First-principles data

| formula | symmetry | system | method | remark | result |
|---|---|---|---|---|---|
| zinc blende Si0.5Ge0.5 | - | H interstitial neighboring the Ge vacancy, ordered mixed crystal | HSE06 hybrid DFT | v_Ge–H_i(0) can rearrange into a lower defect; shallow levels aren't counted | highest stable charge 0 e |
| α-quartz germanium(IV) oxide | - | H interstitial | HSE06 hybrid DFT | shallow levels aren't counted | highest stable charge 1 e |
| monoclinic hafnium(IV) oxide | P2_1/c | Nb on the Hf site neighboring La on the Hf site | HSE06 hybrid DFT | shallow levels aren't counted | highest stable charge 2 e; lowest stable charge -2 e |
| B4 zinc monoxide | - | H interstitial neighboring Si on the Zn site | HSE06 hybrid DFT | shallow levels aren't counted | highest stable charge 3 e; lowest stable charge 1 e |